First-principles data

Compound	Symmetry	System	Functional	Remark	Specific surface energy [J/m^2]
monoclinic GaInP2 (010)	No. 8	8.0 Å thick layer	r2SCAN meta-GGA	-	0.76
RhAg8	I4/mmm	(001) surface, 4.1 Å film	vdW-DF-C09	doubtful: it includes the strain energy of another functional's geometry	1.58